Formula & Symmetry & System & Method & Remark & Ionization energy [eV] \\
\hline
GeSi5 & Imm2 & (100)-oriented surface, d_slab = 3.9 Å, hydrogen termination & HSE06 hybrid DFT & - & 5.56 \\
CrSiS3 & - & sheet & DFT-LDA & not the ground state & 5.91 \\
Sc2YN3 & - & (110)-oriented film, film thickness ~9 Å, {100}-oriented with respect to the parent cubic axes, In in place of the outermost Y & DFT (PBE) & - & 4.19 \\
ZnHg2Te3 & Imm2 & (010)-oriented surface, 13.8 Å thin film & DFT (PBE) & - & 4.99 \\
icosahedral boron arsenide (B6As) & - & (0001)-oriented surface, 7.9 Å thin film & DFT (PBE) & - & 5.49 \\
TiSiC2 & P3m1 & (11-20)-oriented surface, 9.7 Å thin film & HSE06 hybrid DFT & - & 4.64 \\
hexagonal La2O3 & P-3m1 & (0001) surface, 6.0 Å film & DFT (PBE) & - & 5.58 \\
monoclinic KO3Cl & - & (010)-oriented surface, 14.0 Å thin film & r2SCAN meta-GGA & - & 6.93 \\
WS2 & - & sheet & HSE06@PBE & - & 5.88 \\
Sn3Ge5S3Se5 & Pm & two-dimensional structure, 2 layers thick & DFT-LDA & doubtful & 4.94 \\
bismuth antimonide & R3m & (11-20)-oriented surface, 11.2 Å thin film & PBE0@PBE & doubtful: the step to a band edge, which was taken from another method's bands, may not hold here & 4.73 \\
calcium dicarbide-II & C2/c & (010)-oriented surface, 6.1 Å thin film & DFT (PBEsol) & - & 4.89 \\
NaGeNO & Pca21 & (100)-oriented surface, 11.2 Å thin film & DFT (PBE) & - & 5.54 \\
BiSb3Te6 & Cm & two-dimensional structure, 1-layer & HSE06 hybrid DFT & - & 5.26 \\
ordered W0.5Mo0.5Se2 & Pmma & two-dimensional structure, 1-layer & DFT-LDA & - & 5.45 \\
m-zirconium(IV) oxide & - & (010)-oriented surface, 5.2 Å thin film & DFT (PBE) & - & 3.87 \\
6R-PbI2 & R-3m & sheet, 3 layers & DFT-LDA & - & 6.17 \\
alpha-gallium sesquioxide & - & (0001)-oriented surface, 4.5 Å thin film & HSE06@PBE & - & 7.47 \\
WSeTe & - & neutral Te vacancy in a sheet, 36 atoms/cell & HSE06@PBE & doubtful & 5.47 \\
ordered Sc0.5Ga0.5N & R-3m & (10-10)-oriented surface, 3.6 Å thin film & DFT (PBE) & - & 4.18 \\
BaGa2As2 & P21/c & (010) surface, 19.7 Å film & DFT (PBEsol) & - & 3.55 \\
TiHfGe2Te8 & Cm & two-dimensional structure, 2 layers thick & rVV10 & - & 4.80 \\
Zn2MgS2Se & P3m1 & (11-20)-oriented surface, 7.9 Å thin film & PW91 & - & 6.03 \\
cotunnite-type calcium dihydride & Pnma & (010)-oriented surface, 5.3 Å thin film & HSE06@PBE & - & 5.16 \\